Task: estimate the vdW-DF2 result for MeOH adsorbed on W(110), with half a layer of O in threefold hollows (2×1) (adsorbed as the whole molecule, 0.88 per square nanometre).
Answer: shortest bond from adsorbate O to surface W 2.38 Å